1. amorphous HfO₂ with 6.7 OH/nm², trichloro(cyclopentadienyl)hafnium adsorbed on a full inhibitor layer of (dimethylamino)trimethylsilane (bound by SiMe3(NMe2) + H* → SiC3H9* + C2H7N; 2.5 per nm²), less one molecule per cell,, 1.19 nm² cell: r2SCAN+rVV10 (remark: one patch of a glass that a learned potential made) shortest distance from the molecule's Cl to the surface's Hf 2.70 Å, shortest distance from the molecule's Hf to the surface's O 2.10 Å, height of the precursor's Hf above the undisturbed layer's top heavy atom -2.8 Å, net Bader charge of the adsorbed molecule -0.11 e